First-principles data

palladium(II) selenide (No. 225) by LDA (remark: doubtful: it includes the strain energy of another functional's geometry) => ΔE relative to P42/m 50.20 meV atom⁻¹